Simulation summary

Task: estimate the r²SCAN's bands fitted to HSE06's (with spin-orbit coupling) result for Rb4NbInP4 (space group I222) (temperature: 900, bands: hse06, carriers: holes, doping: 19).
Answer: band gap of the bands used, in HSE06 with spin-orbit coupling 1.63 eV

Q: What does r²SCAN's bands fitted to HSE06's (with spin-orbit coupling) give for ordered Hg0.25Zn0.75Sb2 (space group P21) (temperature: 600, bands: hse06, carriers: electrons, doping: 19)?
A: The band gap of the bands used, in HSE06 with spin-orbit coupling is 0.93 eV.

Q: What does r²SCAN's bands fitted to HSE06's (with spin-orbit coupling) give for Ca4SbBr5 (space group P2/m)?
A: The band gap of the bands used, in HSE06 with spin-orbit coupling is 2.05 eV.

Task: estimate the r²SCAN's bands fitted to HSE06's (with spin-orbit coupling) result for OsMo2Te4 (space group P-1) (temperature: 600, bands: hse06, carriers: electrons, doping: 19).
Answer: band gap of the bands used, in HSE06 with spin-orbit coupling 0.43 eV

Task: estimate the r²SCAN's bands fitted to HSE06's (with spin-orbit coupling) result for Pd3As2Se4 (space group C2/c) (temperature: 600, bands: hse06, carriers: electrons, doping: 19).
Answer: band gap of the bands used, in HSE06 with spin-orbit coupling 1.07 eV

Task: estimate the r²SCAN's bands fitted to HSE06's (with spin-orbit coupling) result for PbSnGe2Te4 (space group R3m) (temperature: 900, bands: hse06, carriers: electrons, doping: 19).
Answer: band gap of the bands used, in HSE06 with spin-orbit coupling 0.51 eV

Q: What does r²SCAN's bands fitted to HSE06's (with spin-orbit coupling) give for Sb2OSe2 (space group C2/m)?
A: The band gap of the bands used, in HSE06 with spin-orbit coupling is 1.36 eV.

Q: What does r²SCAN's bands fitted to HSE06's (with spin-orbit coupling) give for Sr2AuSb (space group Fm-3m) (temperature: 300, bands: hse06, carriers: electrons, doping: 19)?
A: The band gap of the bands used, in HSE06 with spin-orbit coupling is 0.70 eV.